formula & case & method & remark & migration barrier in the easiest direction minus the bulk's, plus the segregation energy [eV] \\
\hline
diffusion of the Si vacancy along the coincidence interface of tetragonal MoSi2(110) with N-terminated WC-type TaN(0001) & matched at 4:9 surface cells, rotated by 0.1°, TaN strained by 2.8% and 2.5% & RPBE & the same calculation in r2SCAN missed its lab check; an idealized interface & -0.26 \\
diffusion of the pair of substitutional Co and a vacancy on Si sites along the (114)[1-10] symmetric tilt grain boundary in C11b MoSi2 & - & RPBE & not checked against measurements; may be too low, as the bulk's cell is small & -3.62 \\